Within PET-OMat-S (machine-learned potential), Al8P5Bi3 in Amm2 is found to have an enthalpy of formation of -0.27 eV per atom. Within MACE-MPA-0 (machine-learned potential), CoPtAs in P4/nmm is found to have an atomic volume of 14.0 A^3/atom.